When a loss peak (mostly the O-H stretch of hydrogen-bonded OH bonded to two Hf; the 2nd highest in wavenumber of 3 such) in the infrared difference spectrum (after less before, reacting groups only, field normal to the surface, 20 cm-1 line width) of the step O-H* + (O)2HfCl2* → (O)3HfCl* + HCl (earlier: HfCl4 binds at O-H and loses Cl as HCl, then the grafted group loses Cl as HCl to another O-H; one surface proton had also moved) on hydroxylated m-HfO2(001) surface at a bridging OH coverage of 7.6 nm⁻² (cell covering 1.1 square nanometres) is calculated with r²SCAN+rVV10 (remark: not checked against measurements; the product may have lower forms), the infrared intensity lost (per cell, as that of one line of the same height) is 3.0 km/mol.
We ran r²SCAN+rVV10 on a loss peak (mostly the O-H stretch of weakly hydrogen-bonded OH bonded to Hf and Si) in the infrared difference spectrum (after less before, reacting groups only, field normal to the surface, 20 cm-1 line width) of the step O-H* + (O)2HfCl2* → (O)3HfCl* + HCl (earlier: HfCl4 binds at O-H and loses Cl as HCl, then the grafted group loses Cl as HCl to another O-H) on OH-terminated amorphous SiO2 (4.1 OH nm⁻²) (cell covering 1.5 square nanometres) (remark: not checked against measurements; one small patch, and a learned potential made the glass; the product may have lower forms) and found that its infrared intensity lost (per cell, as that of one line of the same height) is 55 km/mol.
We ran r²SCAN+rVV10 on a loss peak (mostly the symmetric C-H stretch of CH3 bonded to Ge) in the infrared difference spectrum (after less before, reacting groups only, field normal to the surface, 20 cm-1 line width) of the step CH3* + H* → CH4(g) (at two bonded surface atoms (Ge-CH3 and Ge-H)) on Si(110) slab with H atoms on the remaining surface sites (cell covering 1.3 square nanometres) (remark: not checked against measurements; the product may have lower forms) and found that its infrared intensity lost (per cell, as that of one line of the same height) is 3.6 km/mol.
We ran r²SCAN+rVV10 on a loss peak (mostly the N-H stretch of NH bonded to three Ti) in the infrared difference spectrum (after less before, reacting groups only, field normal to the surface, 20 cm-1 line width) of the step N-H* + MoO2Cl2 → N-MoO2Cl* + HCl on TiN(111) terminated by a full monolayer of NH on the next-layer N sites (cell covering 0.9 square nanometres) (remark: not checked against measurements; an idealized termination; the product may have lower forms) and found that its infrared intensity lost (per cell, as that of one line of the same height) is 1.6 km/mol.
We ran r²SCAN+rVV10 on a loss peak (mostly the bend of OH bonded to two Zr) in the infrared difference spectrum (after less before, reacting groups only, field normal to the surface, 20 cm-1 line width) of the step O-H* + MoO2Cl2 → O-MoO2Cl* + HCl on hydroxylated m-ZrO2(001) surface at a bridging OH coverage of 7.5 nm⁻² (cell covering 1.1 square nanometres) (remark: not checked against measurements; the product may have lower forms) and found that its infrared intensity lost (per cell, as that of one line of the same height) is 5.5 km/mol.
When a loss peak (mostly the antisymmetric deformation of CH3 bonded to N) in the infrared difference spectrum (after less before, reacting groups only, field normal to the surface, 20 cm-1 line width) of the step NMe2* + H* → HNMe2 (earlier: HNMe2 dissociates at a bond to H) on Ir(111) with no preadsorbed species (cell covering 1.0 square nanometres) is calculated with r²SCAN+rVV10 (remark: not checked against measurements; the product may have lower forms), the infrared intensity lost (per cell, as that of one line of the same height) is 3.8 km/mol.
When a loss peak (mostly the bend of OH bonded to Ga and In; the higher in wavenumber of 2 such) in the infrared difference spectrum (after less before, reacting groups only, field normal to the surface, 20 cm-1 line width) of the step O-H* + O-WF5* → (O)2WF4* + HF (earlier: WF6 binds at O-H and loses F as HF) on amorphous InGaZnO4 with 6.9 OH per nm² (1.2 nm² cell) is calculated with r²SCAN+rVV10 (remark: not checked against measurements; one small patch, and a learned potential made the glass; the product may have lower forms), the infrared intensity lost (per cell, as that of one line of the same height) is 4.8 km/mol.
We ran r²SCAN+rVV10 on a loss peak (mostly the scissor of NH2 bonded to Si) in the infrared difference spectrum (after less before, reacting groups only, field normal to the surface, 20 cm-1 line width) of the step Ru(chd)(CO)3 → Ru(chd)(CO)2* + CO (chd = 1,3-cyclohexadiene) on β-Si3N4(0001) functionalized with NH2 at 6.0/nm² and NH at 6.0/nm² (cell covering 1.5 square nanometres) (remark: not checked against measurements; the product may have lower forms) and found that its infrared intensity lost (per cell, as that of one line of the same height) is 100 km/mol.